We ran G0W0@HSE06 (with r2SCAN's spin-orbit coupling added) on CaBaSi (Pnma) (start: HSE06) and found that its min. Eg^dir (G0W0+SOC, HSE06 start) is 0.84 eV and its G0W0+SOC offset of the lowest direct gap above the band gap (HSE06 starting point) is 0.00 eV.

When Bi2Ge2S5 (P-3m1) (start: HSE06) is calculated with G0W0@HSE06 (with r2SCAN's spin-orbit coupling added), the min. Eg^dir (G0W0+SOC, HSE06 start) is 0.90 eV and the G0W0+SOC offset of the lowest direct gap above the band gap (HSE06 starting point) is 0.08 eV.

When In3LaS6 (P21/m) (start: HSE06) is calculated with G0W0@HSE06 (with r2SCAN's spin-orbit coupling added), the min. Eg^dir (G0W0+SOC, HSE06 start) is 2.21 eV and the G0W0+SOC offset of the lowest direct gap above the band gap (HSE06 starting point) is 0.07 eV.

When BeHg2Te3 (Cmc21) (start: HSE06) is calculated with G0W0@HSE06 (with r2SCAN's spin-orbit coupling added), the min. Eg^dir (G0W0+SOC, HSE06 start) is 1.26 eV and the G0W0+SOC offset of the lowest direct gap above the band gap (HSE06 starting point) is 0.00 eV.

We ran G0W0@HSE06 (with r2SCAN's spin-orbit coupling added) on orthorhombic SnS (Pnma) (start: HSE06) and found that its min. Eg^dir (G0W0+SOC, HSE06 start) is 1.73 eV and its G0W0+SOC offset of the lowest direct gap above the band gap (HSE06 starting point) is 0.32 eV.

We ran G0W0@HSE06 on VCa3N3 (Cmcm) (start: HSE06) and found that its min. Eg^dir (G0W0+SOC, HSE06 start) is 2.07 eV and its G0W0+SOC offset of the lowest direct gap above the band gap (HSE06 starting point) is 0.00 eV.